Simulation summary

crystal	symmetry	system	functional	remark	result
CsLaTl2I6	R3, rhombohedral	-	r2SCAN	-	volume 52 A^3/atom
Ba2GaVO6	Fm-3m, cubic	-	r2SCAN	-	me* 1.75 m_0
AuInPd	R-3m, rhombohedral	-	r2SCAN	without LO-TO splitting	ω_max(Γ) 172 cm-1
Ti4InGeC2	P-6m2, hexagonal	-	LDA	-	DOS within ~0.2 eV of EF 0.411 states/eV per atom
TiAl	P4/mmm, tetragonal	keeping the MnAl lattice	PBEsol+SOC	-	DOS within ~0.2 eV of EF 0.861 states/eV per atom
Y2SiGeO7	P21/m, monoclinic	-	MACE-MPA-0 (machine-learned potential)	-	polycrystalline transverse sound velocity 3.534 km/s; ΘD (elastic) 489.0 K
Ni2HfGe2	I4/mmm, tetragonal	-	PBEsol	-	K0 169 GPa
Y2SnN	R-3m, rhombohedral	-	LDA	-	DOS within ~0.2 eV of EF 0.272 states/eV per atom; Fermi velocity averaged over the Fermi surface 6.300 10⁵ m/s